First-principles data

1. indium gallium oxide (amorphous, 1 In per 5 Ga), Ga atom (bonded to 4 O; 3.40 Å from the defect) at an O vacancy holding one H (charge -1; as H on metal; the missing O was bonded to 1 In and 2 Ga; nearest metals Ga at 1.6 Å, In at 1.7 Å, Ga at 2.2 Å, Ga at 3.3 Å and In at 3.4 Å): r2SCAN (remark: such values missed their lab check; a learned potential made the glass; metals trap two of the electrons, and in HSE06 such forms are almost never as stable as charge +1; includes a lasting rearrangement of the glass) ⁷¹Ga QCC (C_Q) 13.5 MHz, asymmetry η_Q of the quadrupole coupling tensor 0.41
2. gallium zinc oxide (amorphous, 5 Ga per 1 Zn), Ga atom (bonded to 4 O; 2.50 Å from the defect) at an O vacancy (charge +2; the missing O was bonded to 2 Ga and 1 Zn; nearest metals Ga at 1.8 Å, Zn at 2.4 Å, Ga at 2.5 Å, Ga at 3.2 Å and Ga at 3.5 Å): HSE06 on r2SCAN geometries (remark: such values missed their lab check; a learned potential made the glass) ⁷¹Ga QCC (C_Q) -23.1 MHz